Calculated properties

Crystal; Symmetry; System; Theory; Remark; Density of states within about 0.4 eV of the Fermi energy [states/eV per atom]
Y3Al4Ge2; P31m; Al_{Ge}^{0} center, 27 atoms per supercell; r²SCAN; doubtful: the average over energy may be far from the value at the Fermi level itself, and can even change the other way; 0.400